First-principles data

Calculations on a neutral fluorine interstitial (F_{i}) in monoclinic HfTiSnS6 (hafnium titanium tin sulfide) [Cm] (vs. pure elements, 27 atoms/cell) with HSE06+D3(BJ) (remark: doubtful: it includes the strain energy of another functional's geometry) yield a ΔEf of -1.70 eV.
With HSE06+D3(BJ), we obtain for a neutral Sn interstitial in ZrTaSn2S8 [P2/m] (24-atom cell, from the pure elements) (remark: doubtful: it includes the strain energy of another functional's geometry) a ΔEf of 0.82 eV.
With optPBE-vdW, we obtain for D019 WCo3 [P63/mmc] a net magnetic moment μ of 0.22 μB/atom.
With DFT (r2SCAN), we obtain for the (111) surface plane of cubic cesium hexabromotungstate(IV) [Fm-3m] (thickness t = 6.1 Å) an average nearest-neighbor distance of 2.799 Å, an extent of the slab's atomic coordinates along the surface normal of 2.933 Å and a min. internuclear distance of 2.538 Å.
Calculations on Tl substituting for In in MgIn2Ga2 [P4/mbm] (1 in 12) with DFT-PBEsol yield a density of states within about 0.4 eV of the Fermi energy of 0.446 states/eV per atom.
With WC, we obtain for rhombohedral BCaGaO6Sn [R3] (remark: doubtful: this method may have relaxed the cell to another structure than the given one) a formation energy per atom of -2.13 eV/atom.
With DFT (r2SCAN), we obtain for the (010) surface plane of orthorhombic NbPdSi (niobium palladium silicide) [Pnma] (thickness t = 3.7 Å) an average nearest-neighbor distance of 2.505 Å, an extent of the slab's atomic coordinates along the surface normal of 2.706 Å and a min. internuclear distance of 2.437 Å.
With GAM, we obtain for a neutral Ag-on-Sc antisite in ScPdAuAg [I-4m2] (32-atom cell, from the pure elements) (remark: doubtful: it includes the strain energy of another functional's geometry) a ΔEf of 1.25 eV.
With hybrid DFT (HSE06), we obtain for tetragonal Ag2GeMgO4 [I-4] a calculated smallest direct gap of 2.066 eV and a hole effective mass (harmonic mean over directions) of 2.498 mₑ.
With DFT-PBEsol, we obtain for gallium at the zinc position (Ga_{Zn}) (next to 8 Mg and 4 Zn) in monoclinic intermetallic Mg5Zn3 [C2/m] (1/12 substitution) (remark: doubtful) a substitutional energy of -0.11 eV.
Calculations on tetragonal IPdTe [P42/mmc] with DFT (r2SCAN) yield a cell parameter a of 7.987 Å, a c-axis lattice parameter of 5.745 Å, a mass density of 6.541 g/cm^3, an average nearest-neighbor distance of 2.654 Å and a min. internuclear distance of 2.609 Å.
With r2SCAN+D3(BJ)+SOC, we obtain for calcium at the barium position (Ca_{Ba}) in tetragonal BaLaTi2O5 (barium lanthanum titanium oxide) [P4/mmm] (1/4 substitution) a substitutional energy of 0.54 eV.
With BEEF-vdW, we obtain for the (010) surface plane of monoclinic Ba2InPbP (barium indium lead phosphide) [P21/m] (thickness t = 9.5 Å) (remark: doubtful: it includes the strain energy of another functional's geometry) a surface energy per unit area of 0.58 J m-2.
Calculations on the (010) surface plane of orthorhombic intermetallic YRhGa [Pnma] (thickness t = 6.4 Å) with SG4 yield a WF of 3.49 eV.
With rVV10, we obtain for monoclinic Mo3S6Se4W2 [Cm] a lowest optical phonon frequency at Γ (imaginary shown as negative) of 57.86 cm-1.
With hybrid DFT (HSE06), we obtain for tetragonal HfTi2NbN4 (hafnium titanium niobium nitride) [P4mm] a density of states within about 0.4 eV of the Fermi energy of 0.313 states/eV per atom.
With r2SCAN+rVV10, we obtain for the (010) surface plane of monoclinic Rb2CaZn2Se4 (rubidium calcium zinc selenide) [C2/m] (thickness t = 4.1 Å) a calculated smallest direct gap of 2.728 eV.
With TASK, we obtain for cubic BaPdGe (barium palladium germanide) [P213] a density of states within about 0.4 eV of the Fermi energy of 0.278 states/eV per atom.
With HSE06+D3(BJ), we obtain for an isolated sheet of triclinic HfS3Te3Zr2 [P1] (3-layer stack) (remark: doubtful) a calculated bandgap of 0.22 eV.
Calculations on triclinic Ag2As2Rb4S7Se [P1] (dopants far apart) with DFT (r2SCAN) yield a pair association energy (negative favors association) of -0.011 eV.
With PET-OMAD-S (machine-learned potential), we obtain for rhombohedral silver chloride [R3m] a formation energy per atom of -0.40 eV/atom. In the lab, AgCl (Fm-3m) shows a formation enthalpy of -127 kJ/mol (298.15 K).
Calculations on MnBiSe2Br [Pnma] with DFT (r2SCAN) (remark: not the ground state) yield a net magnetic moment μ of 1.00 μB/atom.
Calculations on Cd substituting for Na in K3NaCu2As2 [Pm] (1 in 4) with hybrid DFT (HSE06) yield a calculated widest DOS gap near the Fermi level EF of 0.692 eV and a calculated gap between the highest occupied and lowest unoccupied levels of 0.000 eV.
With DFT (r2SCAN), we obtain for iridium at the cobalt position (Ir_{Co}) (site 1 of 2) in orthorhombic intermetallic Co2NiCuAl4 [Pmm2] (1/8 substitution) a density of states within about 0.4 eV of the Fermi energy of 0.365 states/eV per atom.
With HSE06+D3(BJ), we obtain for monoclinic CaCl4S2Sr3 [Pm] a calculated bandgap of 4.77 eV.
With r2SCAN+D4, we obtain for the (110) surface plane of cubic intermetallic Sr2AgBi [Fm-3m] (thickness t = 11.2 Å) an ionization potential of 2.95 eV.
Calculations on orthorhombic AsB2Ga4P4Sb [C222] with MACE-MPA-0 (machine-learned potential) yield a volume of 18.8 Å³ per atom.
With PET-OMat-S (machine-learned potential), we obtain for Ti13Ni2 [P-1] a polycrystalline shear modulus in the Voigt-Reuss-Hill approximation of 32.44 GPa, an E_VRH of 88.63 GPa, a νH of 0.366, a polycrystalline longitudinal sound velocity of 5.519 km/s, a polycrystalline transverse sound velocity of 2.538 km/s and an elastic Debye temperature θD of 336.1 K.
With r2SCAN+SOC, we obtain for a neutral gallium antisite on the copper site (Ga_{Cu}) (4-fold site) in tetragonal intermetallic YCu2Ga2 [P4/nmm] (supercell of 30 atoms) a density of states within about 0.4 eV of the Fermi energy of 0.393 states/eV per atom.
Calculations on a (010) film of MoPt2Si2Ge (about 9 Å thick (on the ordered crystal's own axes)) with DFT-PBEsol yield a calculated bandgap of 0.00 eV.
Calculations on monoclinic F14In6SeTe [Cm] with SevenNet-0+D3(BJ) (machine-learned potential) (remark: doubtful: this method may have relaxed the cell to another structure than the given one) yield a mixing enthalpy with respect to P3m1 In3SeF7 and P3m1 In3TeF7 of 3.129 meV per atom.
Calculations on the (001) surface plane of monoclinic intermetallic Zr2NiCu [P21/m] (thickness t = 5.9 Å) with r2SCAN+rVV10+SOC yield a WF of 3.16 eV.